| formula | symmetry | functional | result |
|---|---|---|---|
| trigonal TiLi4B4 | P-3m1, no. 164 | DFT (r2SCAN) | density 1.73 g/cm³; energy above competing phases 18 meV/atom; cohesive energy 4.44 eV/atom; states at Fermi level 0.22 per eV per atom |
| monoclinic TlK2AsOS2 | Cm, no. 8 | DFT (r2SCAN) | density 3.80 g/cm³; energy above competing phases 75 meV/atom; cohesive energy 3.26 eV/atom |